Compound; Symmetry; Case; Functional; Result; measured
AlB2-type yttrium diboride(10-11) slab; P6/mmm, hexagonal; 6.8 Å thick layer; LDA; calculated energy gap 0.0 eV; bulk YB2 (P6/mmm): band gap 0 eV (metallic, no gap)
cubic Pd7In; Fm-3m, cubic; point defect Zn_In, substitution level 1/4; SevenNet-0 (machine-learned potential); energy of substitution 0.4 eV; -
tetragonal KNa2CrO4(100) slab; I-42m, tetragonal; 11.5 Å thick layer; r2SCAN; calculated energy gap 0.2 eV; -
monoclinic CsNaHgTe2; C2/m, monoclinic; point defect V_Cs (q = 0), 30-atom simulation cell, with respect to the elemental phases; PBEsol; defect formation enthalpy ΔHf 3.3 eV; -
VMo4; C2/m; (100) surface, 6.3 Å film; LDA; density of electronic states g(E) within roughly 0.2 eV on either side of the Fermi level 0.951 states/eV per atom; -
tetragonal Pd8Zn2P; P4/mmm, tetragonal; -; r2SCAN+D3(BJ); density of electronic states g(E) within roughly 0.4 eV on either side of the Fermi level 0.620 states/eV per atom; -
orthorhombic Rh5Ge3(100) slab; Pbam, orthorhombic; 8.1 Å thick layer; r2SCAN; density of electronic states g(E) within roughly 0.2 eV on either side of the Fermi level 0.721 states/eV per atom; -
La2Ni2Ga; Cmmm; neutral La vacancy, 30-atom cell; r2SCAN; "average outward relaxation of the first-neighbor shell around the defect 0.023 Å; maximum atomic displacement in the host lattice 0.408 Å"; -